[rev-vdW-DF2] bare α-Al2O3(1-102) slab, ordered monolayer of the thiol C10H5F17S (R-SH → RS* + H*, R = 1H,1H,2H,2H-perfluorodecyl, H* on a surface anion), coverage 2.74 molecules nm⁻², 2 per surface cell (remark: this kind of calculation missed its lab check): d_SAM (top uncoated-surface atom to top adsorbate atom, excl. H) = 11.1 Å
[rev-vdW-DF2] clean (101) facet of anatase-phase TiO2, ordered monolayer of the thiol C6H5F9S (R-SH → RS* + H*, R = 1H,1H,2H,2H-perfluorohexyl, H* on a surface anion), coverage 2.58 molecules nm⁻², 1 per surface cell (remark: this kind of calculation missed its lab check; protons moved, so the layer isn't quite the equation's product): d_SAM (top uncoated-surface atom to top adsorbate atom, excl. H) = 7.0 Å
[rev-vdW-DF2] bare NiAl(110) surface, ordered monolayer of the alkyne C14H26 (R-C≡CH → RCC* + ½ H2, R = dodecyl), coverage 3.46 molecules nm⁻², 2 per surface cell (remark: this kind of calculation missed its lab check): d_SAM (top uncoated-surface atom to top adsorbate atom, excl. H) = 11.0 Å
[rev-vdW-DF2] adsorbate-free Mo(110) surface, ordered monolayer of the carboxylic acid C12H25NO2 (R-COOH → RCOO* + ½ H2, R = 11-aminoundecyl), coverage 4.09 molecules nm⁻², 2 per surface cell (remark: this kind of calculation missed its lab check; a carboxylate has bent over, and binds through its carbon too): d_SAM (top uncoated-surface atom to top adsorbate atom, excl. H) = 12.4 Å
[rev-vdW-DF2] adsorbate-free Rh(111) surface, ordered monolayer of the thiol C2H6S (R-SH → RS* + ½ H2, R = ethyl), coverage 4.6 molecules nm⁻², 2 per surface cell (remark: this kind of calculation missed its lab check): d_SAM (top uncoated-surface atom to top adsorbate atom, excl. H) = 4.1 Å
[rev-vdW-DF2] adsorbate-free Pt(111) surface, ordered monolayer of the carboxylic acid C9H18O2 (R-COOH → RCOO* + ½ H2, R = octyl), coverage 4.28 molecules nm⁻², 2 per surface cell (remark: this kind of calculation missed its lab check): d_SAM (top uncoated-surface atom to top adsorbate atom, excl. H) = 10.9 Å
[rev-vdW-DF2] bare tetragonal SrTiO3(001), TiO2-ended, ordered monolayer of the thiol C6H6S (R-SH → RS* + H*, R = phenyl, H* on a surface anion), coverage 3.3 molecules nm⁻², 1 per surface cell (remark: this kind of calculation missed its lab check): d_SAM (top uncoated-surface atom to top adsorbate atom, excl. H) = 4.5 Å
[rev-vdW-DF2] bare AlN(10-10) surface, ordered monolayer of the thiol C12H23F3S (R-SH → RS* + H*, R = 12,12,12-trifluorododecyl, H* on a surface anion), coverage 4.32 molecules nm⁻², 2 per surface cell (remark: this kind of calculation missed its lab check): d_SAM (top uncoated-surface atom to top adsorbate atom, excl. H) = 14.6 Å
[rev-vdW-DF2] adsorbate-free Al(111) surface, ordered monolayer of the alcohol C18H38O (R-OH → RO* + ½ H2, R = octadecyl), coverage 4.15 molecules nm⁻², 2 per surface cell (remark: this kind of calculation missed its lab check): d_SAM (top uncoated-surface atom to top adsorbate atom, excl. H) = 18.8 Å
[rev-vdW-DF2] adsorbate-free Co(0001) surface, ordered monolayer of the sulfonic acid C10H5F17O3S (R-SO3H → RSO3* + ½ H2, R = 1H,1H,2H,2H-perfluorodecyl), coverage 3.17 molecules nm⁻², 1 per surface cell (remark: this kind of calculation missed its lab check): d_SAM (top uncoated-surface atom to top adsorbate atom, excl. H) = 14.2 Å
[rev-vdW-DF2] uncoated rutile-phase SnO2(110), ordered monolayer of the alcohol C10H5F17O (R-OH → RO* + H*, R = 1H,1H,2H,2H-perfluorodecyl, H* on a surface anion), coverage 3.11 molecules nm⁻², 2 per surface cell (remark: this kind of calculation missed its lab check; sensitive to the slab's thickness): d_SAM (top uncoated-surface atom to top adsorbate atom, excl. H) = 11.4 Å